According to HSE, LiBa2CuO4 (P4/mmm) has a mass density of 5.611 g/cm^3, a mean nearest-neighbor separation of 2.124 Å, an a-axis lattice constant of 5.690 Å, a c-axis length of 3.740 Å and an average distance between Ba and its 8 nearest neighbours of 2.750 Å.